MgAl₂GeN₄ (Pmn2₁, No. 31) | the Bethe-Salpeter equation (on r²SCAN's bands) | BSE-calculated electron–hole binding energy of the lowest-lying spin-singlet exciton: 0.193 eV | energy offset ΔE of the lowest optically bright exciton from the lowest singlet state: 0.000 meV | splitting between the lowest singlet and the first non-dark singlet: 0.000 meV